| Formula | Symmetry | System | Functional | Remark | Result | expt. |
|---|---|---|---|---|---|---|
| Mo3C2 | Pnma | - | DFT (PBE) | - | E_f -0.07 eV atom⁻¹ | Mo3C2 (phase not stated): formation enthalpy = -64 kJ/mol |
| AuSbBiCl | P3m1 | - | r²SCAN+rVV10 | doubtful | DOS within ~0.2 eV of E_F 0.316 states/eV per atom | - |
| Ag3Ca3AsP2 | P-62m | P-62m ordering, 67% unlike pairs | r2SCAN meta-GGA | - | cell length a 7.090 angstrom; lattice parameter c 4.217 angstrom; volumetric mass density 5.252 g/cc; average nearest-neighbour interatomic distance 2.776 angstrom | - |
| ordered Ga0.5Al0.5As0.5Sb0.5 | R3m | lattice parameters set to GaAlPSb values | PBE+D4 | without LO-TO splitting | maximum zone-center phonon frequency (no LO-TO splitting) 355 cm-1 | - |
| Ge2Si5C5 | Cm | - | MACE-MPA-0 (machine-learned potential) | doubtful: it relaxed to a cell whose proportions differ from the given one's by over 8% | lowest optical phonon frequency at Γ (imaginary shown as negative) 97.94 cm-1 | - |
| BSb | P63mc | - | r2SCAN meta-GGA | - | calculated min. direct gap 1.563 eV | - |
| Fe2Mn | Cmmm | - | revPBE | - | DOS within ~0.2 eV of E_F 1.071 states/eV per atom; near-E_F spin polarization 52.47 %; largest single-site spin moment (m_max) 2.321 μ_B | - |
| BaSrZr2O6 | P4/mmm | - | DFT (PBE) | - | calculated E_g 3.24 eV | - |